Computed values

Calculations on zircon-type HoAsO4 with r²SCAN+rVV10 yield a vertical energy gap from the conduction band edge to the next band up of 2.11 eV, a closest approach in energy of the top valence band to the next lower band around the VBM of 0.00 eV, a smallest principal effective mass of holes of 2.39 m_e, a maximum eigenvalue of the hole effective-mass tensor of 5.66 m_e, an energy separation between the VBM and the opposite-spin valence band edge of 0.00 eV and a splitting between the top two valence bands at the VBM of 0.32 eV.
Calculations on Cs2AgAlF6 (space group Fm-3m, no. 225) with r²SCAN+rVV10 yield a vertical energy gap from the conduction band edge to the next band up of 3.33 eV, a closest approach in energy of the top valence band to the next lower band around the VBM of 0.00 eV, a smallest principal effective mass of holes of 11.09 m_e, a maximum eigenvalue of the hole effective-mass tensor of 11.09 m_e, an energy separation between the VBM and the opposite-spin valence band edge of 0.00 eV and a splitting between the top two valence bands at the VBM of 0.34 eV.
With r²SCAN+rVV10, we obtain for Cd4MnTeSe4 (space group I-4) a vertical energy gap from the conduction band edge to the next band up of 3.47 eV, a closest approach in energy of the top valence band to the next lower band around the VBM of 0.00 eV, a smallest principal effective mass of holes of 0.73 m_e, a maximum eigenvalue of the hole effective-mass tensor of 0.73 m_e, an energy separation between the VBM and the opposite-spin valence band edge of 0.67 eV and a splitting between the top two valence bands at the VBM of 0.00 eV.
Calculations on pyrite-type GeN2 (space group Pa-3, no. 205) with r2SCAN yield a vertical energy gap from the conduction band edge to the next band up of 1.46 eV, a closest approach in energy of the top valence band to the next lower band around the VBM of 0.00 eV, a smallest principal effective mass of holes of 0.56 m_e, a maximum eigenvalue of the hole effective-mass tensor of 0.56 m_e, an energy separation between the VBM and the opposite-spin valence band edge of 0.00 eV and a splitting between the top two valence bands at the VBM of 0.00 eV.
Calculations on BeAs2O6 (space group C2/c, no. 15) with r²SCAN+rVV10 yield a vertical energy gap from the conduction band edge to the next band up of 0.85 eV, a closest approach in energy of the top valence band to the next lower band around the VBM of 0.14 eV, a smallest principal effective mass of holes of 1.64 m_e, a maximum eigenvalue of the hole effective-mass tensor of 16.83 m_e, an energy separation between the VBM and the opposite-spin valence band edge of 0.00 eV and a splitting between the top two valence bands at the VBM of 0.41 eV.
With r²SCAN+rVV10, we obtain for Cm3TaO7 (space group Cmcm, no. 63) a vertical energy gap from the conduction band edge to the next band up of 0.28 eV, a closest approach in energy of the top valence band to the next lower band around the VBM of 0.00 eV, a smallest principal effective mass of holes of 18.15 m_e, a maximum eigenvalue of the hole effective-mass tensor of 39.62 m_e, an energy separation between the VBM and the opposite-spin valence band edge of 0.00 eV and a splitting between the top two valence bands at the VBM of 0.13 eV.
With r²SCAN+rVV10, we obtain for La2ThHfO7 (space group Cmcm, no. 63) a vertical energy gap from the conduction band edge to the next band up of 0.47 eV, a closest approach in energy of the top valence band to the next lower band around the VBM of 0.00 eV, a smallest principal effective mass of holes of 2.61 m_e, a maximum eigenvalue of the hole effective-mass tensor of 3.46 m_e, an energy separation between the VBM and the opposite-spin valence band edge of 0.00 eV and a splitting between the top two valence bands at the VBM of 0.12 eV.
With r²SCAN+rVV10, we obtain for GaAsO4 (space group Pnma) a vertical energy gap from the conduction band edge to the next band up of 2.43 eV, a closest approach in energy of the top valence band to the next lower band around the VBM of 0.00 eV, a smallest principal effective mass of holes of 1.95 m_e, a maximum eigenvalue of the hole effective-mass tensor of 4.97 m_e, an energy separation between the VBM and the opposite-spin valence band edge of 0.00 eV and a splitting between the top two valence bands at the VBM of 0.07 eV.
Calculations on Cu2GaAlO4 (space group P-3m1) with r2SCAN yield a vertical energy gap from the conduction band edge to the next band up of 2.13 eV, a closest approach in energy of the top valence band to the next lower band around the VBM of 0.00 eV, a smallest principal effective mass of holes of 2.36 m_e, a maximum eigenvalue of the hole effective-mass tensor of 10.44 m_e, an energy separation between the VBM and the opposite-spin valence band edge of 0.00 eV and a splitting between the top two valence bands at the VBM of 0.00 eV.
Calculations on ScGaTeO6 (space group P42nm, no. 102) with r²SCAN+rVV10 yield a vertical energy gap from the conduction band edge to the next band up of 0.81 eV, a closest approach in energy of the top valence band to the next lower band around the VBM of 0.31 eV, a smallest principal effective mass of holes of 1.73 m_e, a maximum eigenvalue of the hole effective-mass tensor of 2.01 m_e, an energy separation between the VBM and the opposite-spin valence band edge of 0.00 eV and a splitting between the top two valence bands at the VBM of 0.70 eV.
With r²SCAN+rVV10, we obtain for CsPrTe2 (space group R-3m) a vertical energy gap from the conduction band edge to the next band up of 2.18 eV, a closest approach in energy of the top valence band to the next lower band around the VBM of 0.00 eV, a smallest principal effective mass of holes of 0.41 m_e, a maximum eigenvalue of the hole effective-mass tensor of 2.42 m_e, an energy separation between the VBM and the opposite-spin valence band edge of 0.00 eV and a splitting between the top two valence bands at the VBM of 0.00 eV.
With r²SCAN+rVV10, we obtain for B3 BeTe a vertical energy gap from the conduction band edge to the next band up of 0.67 eV, a closest approach in energy of the top valence band to the next lower band around the VBM of 0.00 eV, a smallest principal effective mass of holes of 0.41 m_e, a maximum eigenvalue of the hole effective-mass tensor of 0.41 m_e, an energy separation between the VBM and the opposite-spin valence band edge of 0.00 eV and a splitting between the top two valence bands at the VBM of 0.00 eV.